(1 1 0) orthorhombic BaPdS2 surface (Cmcm), 11.3 Å thick by mTASK → valence band maximum below the vacuum level 3.00 eV
hexagonal Mg9Si5 (P63/m), Li-on-Mg substitution (Li_{Mg}) (4-fold site), 1/18 substitution by r2SCAN → N(E) within ~0.4 eV of EF 0.205 states/eV per atom
(0 1 0) monoclinic ordered PbS0.2Te0.8 surface (C2/m), 9.0 Å thick by r2SCAN → surface formation energy 0.26 J/m²
rhombohedral ordered Sn0.2Ge0.8S0.2Se0.8 (R3m) by vdW-DF3-opt2 → calculated largest spacing between adjacent energy levels near the Fermi level 0.298 eV, calculated highest occupied to lowest unoccupied eigenvalue gap 0.298 eV
(11-20) rhombohedral HfSnS2 surface (R-3m), 13.9 Å thick by HSE06 (remark: doubtful: it includes the strain energy of another functional's geometry) → surface formation energy 0.67 J/m²
monoclinic InRhF6 (C2/m), nanosheet, 1L by optB88-vdW → reciprocal of the direction-averaged inverse hole effective mass 4.674 m_e
hexagonal Co5Ge3 (P63/mcm), Al-on-Ge substitution (Al_{Ge}), 1/12 substitution by r2SCAN → cell length a 6.883 Å, lattice parameter c 4.745 Å, mean dopant-site bond length (CN = 9) 2.446 Å, relative change in volume per atom 0.039 %
(1 0 0) orthorhombic Ba2HgAsBi surface (Cmc21), 9.6 Å thick by HSE06 → calculated E_gap 0.64 eV
(1 1 0) cubic SrLaAuGe surface (F-43m), 5.3 Å thick by BEEF-vdW → calculated E_gap 0.27 eV
orthorhombic MgSe2 (Pnnm), neutral antisite Se on the Mg sublattice (Se_{Mg}), Se-rich limit, 24-atom supercell by r2SCAN → formation energy 1.78 eV
rhombohedral Sc2AsS (R-3m) by HSE06 (remark: doubtful: it includes the strain energy of another functional's geometry) → heat of formation -1.84 eV atom⁻¹
CaCu7O12 (Im-3), neutral C interstitial, 40-atom cell by r2SCAN → N(E) within ~0.4 eV of EF 0.365 states/eV per atom
triclinic Hf2NbSe3Te3 (P1) by HISS → N(E) within ~0.4 eV of EF 0.318 states/eV per atom
tetragonal CrGaAl2 (I4/mmm), Fe-on-Cr substitution (Fe_{Cr}), 1/8 substitution by r2SCAN → N(E) within ~0.4 eV of EF 0.257 states/eV per atom, spin polarization near the Fermi level 1.46 %, net spin magnetic moment per cell 0.112 μ_B, largest atomic spin magnetic moment 2.885 μ_B
rhombohedral YHBr2 (R3m) by PBE0 → calculated largest spacing between adjacent energy levels near the Fermi level 5.329 eV, calculated highest occupied to lowest unoccupied eigenvalue gap 5.329 eV
tetragonal NbWMo6 (P4/mmm), Mn-on-W substitution (Mn_{W}), 1/4 substitution by MACE-MPA-0 (machine-learned potential) → substitution energy 0.43 eV
monoclinic ordered Hf0.5Ti2.5VN2 (Pm) by rVV10 (remark: doubtful: it includes the strain energy of another functional's geometry) → heat of formation -1.18 eV atom⁻¹
Ga2Ge2O7 (P21/c), Bi substituting for Ge, 1 in 8 by DD-RSH-CAM → calculated highest occupied to lowest unoccupied eigenvalue gap 3.283 eV, net spin magnetic moment per cell 1 μ_B, largest atomic spin magnetic moment 0.322 μ_B
monoclinic Ge2N2O (Cm), W-on-Ge substitution (W_{Ge}), 1/12 substitution by r2SCAN → substitution energy 1.66 eV
tetragonal Y2CdGe2 (P4/mbm), Sn-on-Ge substitution (Sn_{Ge}), 1/12 substitution by LDA → N(E) within ~0.4 eV of EF 0.332 states/eV per atom
Sn3Ge11Si2 (P3m1), Al substituting for Sn (site 1 of 3), 1 in 9 by r2SCAN (remark: doubtful: the k-mesh, or the interpolation on it, may be too coarse) → mean dopant-site bond length (CN = 4) 2.448 Å
(1 1 0) cubic MgIrCoAl surface (F-43m), 4.2 Å thick by r2SCAN+SOC (remark: doubtful: it includes the strain energy of another functional's geometry) → surface formation energy 1.60 J/m²
Ta3Pd (Cmmm), (100) surface, 5.2 Å film by EAM (force field) → surface formation energy 2.14 J/m²
orthorhombic Li2RaGeTe2Se2 (Fmm2) by PBEsol → average volume per atom 28.7 A^3/atom